Formula  Space group  Case  Theory  Remark  Result
Ba5Ag4In  P4/mmm  -  r²SCAN  -  mean interband ε2 from 800 to 2500 nm 16
C4H18N2O9P2Zn  P-1, No. 2  -  r²SCAN+SOC  -  valence spin splitting 0.00 meV; valence spin splitting coefficient α 0.00 eV Å; conduction spin splitting 0.00 meV; conduction spin splitting coefficient α 0.00 eV Å
Sc2HfAs3  I4/mmm  -  r²SCAN  metallic, and in good metals electrons carry most of the heat  bulk over shear modulus 1.50; longitudinal sound speed 5.43 km/s; transverse sound speed 3.23 km/s; mean sound speed 3.57 km/s; Debye temperature 391 K; minimum lattice thermal conductivity 0.89 W/(m K)
NbMoS3  P21/m  -  r²SCAN  -  theoretical band gap 0.00 eV
CaSi3Zn4  P4/mmm, No. 123  -  r²SCAN  -  interband ε2 (0.5 eV) 45; interband ε2 (0.75 eV) 20; interband ε2 (1 eV) 9.9; interband ε2 (1.25 eV) 9.3; interband ε2 (1.5 eV) 16; interband ε2 (2 eV) 29
Cl9Cr2Cs3Na  P-3m1, No. 164  -  r²SCAN+U+rVV10 shifted to the HSE06 gap  -  refractive index at long wavelengths 2.61; electronic permittivity 6.84; refractive index at 589 nm 1.57; birefringence at long wavelengths 1.494; birefringence at 589 nm 0.785; onset of direct absorption at 1 per μm 0.50 eV
DyF8GdLi2  I-4, No. 82  -  r²SCAN  -  distance to the valence top of the other spin 0.37 eV
C17H14AuClN2  P-1, No. 2  -  r²SCAN+rVV10  -  energy of formation 0.04 eV per atom
α-Zn2P2O7  C2/c  -  r²SCAN  -  electron density of states mass 0.44 m_e; effective density of conduction states at 300 K 7.4e+18 per cm³; distance to the next conduction band 1.61 eV; hole mass 2.0 m_e; hole density of states mass 2.5 m_e; effective density of valence states at 300 K 1e+20 per cm³
CuIrTiZn  I-4m2, No. 119  -  r²SCAN  -  quadrupole coupling size (Cu) 2.23 MHz; highest NQR line (Cu) 1.11 MHz; field gradient Vzz (Zn) 0.55 ×10²¹ V/m²; field gradient's asymmetry (Zn) 0.00; quadrupole coupling size (Zn) 1.61 MHz; highest NQR line (Zn) 0.483 MHz
Cs2NaTiOF5  I4mm  -  r²SCAN  -  distance to the next valence band 0.00 eV
IrZr4  I4/m, No. 87  -  r²SCAN  -  reflectance (450 nm) 54 %; reflectance (550 nm) 58 %; reflectance (633 nm) 60 %; reflectance (650 nm) 61 %
CoIrTa  P63/mmc, No. 194  -  r²SCAN  -  nearest neighbours (Ta–Co) 2.45 Å; nearest neighbours (Ir–Ir) 2.67 Å
Am2NO  R-3m, No. 166  -  r²SCAN  -  states at the Fermi level per eV per atom of its element (Am 6d) 0.15; states at the Fermi level per eV per atom of its element (Am 5f) 0.95; states at the Fermi level per eV per atom of its element (O 2p) 0.079; states at the Fermi level per eV per atom of its element (N 2p) 0.17
AsCuSiTi  P4/nmm, No. 129  -  r²SCAN  -  theoretical band gap 0.00 eV
AsHf2S2  R-3m, No. 166  -  r²SCAN+rVV10  -  quadrupole coupling size (As) 18.4 MHz; highest NQR line (As) 9.22 MHz; field gradient Vzz (S) -0.50 ×10²¹ V/m²; field gradient's asymmetry (S) 0.00; quadrupole coupling size (S) 0.843 MHz; highest NQR line (S) 0.422 MHz
Ba2PbO3  P-1  -  r²SCAN  -  volume 22.4 Å³ per atom
La3CuSnS7  P63  119Sn Mössbauer spectrum  r²SCAN  -  isomer shift against CaSnO3 or SnO2 (Sn) 1.32 mm/s; quadrupole splitting (Sn) 0.27 mm/s; field gradient Vzz (Sn) -3.29 ×10²¹ V/m²; field gradient's asymmetry (Sn) 0.00
Cu6Ge2Mn  C2/m, No. 12  -  r²SCAN  -  volume 13.4 Å³ per atom
In3NiRh2  P-3m1, No. 164  -  r²SCAN  -  resistivity times mean free path along worst axis 17.2 ×10⁻¹⁶ Ω m²
Mg5Pd6Sn  Cmmm, No. 65  -  r²SCAN  -  volume 16.1 Å³ per atom
Bi2Y  Pnma, No. 62  -  r²SCAN+rVV10  -  states at the Fermi level per eV per atom of its element (Y 4d) 0.51; states at the Fermi level per eV per atom of its element (Bi 6s) 0.027; states at the Fermi level per eV per atom of its element (Bi 6p) 0.48
N5NbTi4  C2/m, No. 12  -  r²SCAN  -  reflectance (450 nm) 49 %; reflectance (550 nm) 80 %; reflectance (633 nm) 88 %; reflectance (650 nm) 89 %
C16H14BrCuN2O  P-1, No. 2  -  r²SCAN+rVV10  -  field gradient Vzz (Cu) -5.06 ×10²¹ V/m²; field gradient's asymmetry (Cu) 0.39; quadrupole coupling size (Cu) 26.9 MHz; highest NQR line (Cu) 13.8 MHz; field gradient Vzz (O) -12.8 ×10²¹ V/m²; field gradient's asymmetry (O) 0.31